Calculated properties

## [WO3(C9H6NO)(OH)]2− in water, distorted octahedral, singlet, ligand bound by 1 phenolic O and 1 ring N; ligand, in any protonation state: 8-hydroxyquinolinate
ωB97M-V/SMD//B3LYP-D4 with no outer waters results
W IAO atomic charge: 1.97 e
intrinsic atomic orbital charge on the 8-hydroxyquinolinate ligand: -0.56 e
sum of IAO atomic charges over the OH ligand: -0.63 e
IAO atomic charge averaged over the oxo O atoms: -0.92 e
charge of the most positive hydrogen atom in the intrinsic atomic orbital basis: 0.368 e